DFT results

DFT-PBEsol gives AuAgRb2Se2 [P-6m2, no. 187] a single-crystal elastic constant C44 of 13.40 GPa, a ν_VRH of 0.298, a longitudinal wave velocity of the polycrystalline aggregate of 3.033 km s⁻¹, a transverse sound velocity vt of the polycrystalline aggregate of 1.627 km s⁻¹ and a Debye temperature from elastic constants of 176.6 K.
PET-OMAD-S (machine-learned potential) predicts that B5N2PAs2 [R3m, no. 160] has a single-crystal elastic constant C44 of 122.7 GPa, a ν_VRH of 0.295, an empirically estimated Vickers hardness of 13.13 GPa, a longitudinal wave velocity of the polycrystalline aggregate of 8.293 km s⁻¹, a transverse sound velocity vt of the polycrystalline aggregate of 4.469 km s⁻¹ and a Debye temperature from elastic constants of 688.8 K.
PET-OMat-S (machine-learned potential) gives KGeAs [R3m] a single-crystal elastic constant C44 of 16.07 GPa, a ν_VRH of 0.232, a longitudinal wave velocity of the polycrystalline aggregate of 3.849 km s⁻¹, a transverse sound velocity vt of the polycrystalline aggregate of 2.273 km s⁻¹ and a Debye temperature from elastic constants of 245.8 K.
Experimentally, VC0.5 (alloy, orthorhombic, Pbcn) has a Debye temperature of 490 K (calorimetric). PET-OMat-S (machine-learned potential) gives V2C [P-31m] a single-crystal elastic constant C44 of 114.8 GPa, a ν_VRH of 0.304, a longitudinal wave velocity of the polycrystalline aggregate of 8.150 km s⁻¹, a transverse sound velocity vt of the polycrystalline aggregate of 4.325 km s⁻¹ and a Debye temperature from elastic constants of 647.3 K.
SevenNet-0 (machine-learned potential) gives BeMgGeSiAs4 [I-4, no. 82] a single-crystal elastic constant C44 of 24.07 GPa, a ν_VRH of 0.353, a longitudinal wave velocity of the polycrystalline aggregate of 4.699 km s⁻¹, a transverse sound velocity vt of the polycrystalline aggregate of 2.236 km s⁻¹ and a Debye temperature from elastic constants of 266.4 K.
DFT-PBEsol predicts that ZrTiGe [P4/nmm, no. 129] has a single-crystal elastic constant C44 of 53.38 GPa, an intraband plasma frequency ωp (isotropic average) of 3.632 eV, a basal-plane Drude plasma energy ħω_p of 3.796 eV, a free-carrier plasma energy in the c direction of 3.279 eV, a bulk resistivity × MFP, directional mean of 15.35 10⁻¹⁶ Ω m² and a product of resistivity and electron mean free path in the ab plane of 14.28 10⁻¹⁶ Ω m².
DFT-HSE06 gives Zn2AgHf [Fm-3m, no. 225] a single-crystal elastic constant C44 of 59.91 GPa, a ν_VRH of 0.334, a longitudinal wave velocity of the polycrystalline aggregate of 3.923 km s⁻¹, a transverse sound velocity vt of the polycrystalline aggregate of 1.960 km s⁻¹ and a Debye temperature from elastic constants of 255.8 K.
PET-OMat-S (machine-learned potential) predicts that AuGeAs [R3m, no. 160] has a single-crystal elastic constant C44 of 13.68 GPa and a ν_VRH of 0.271.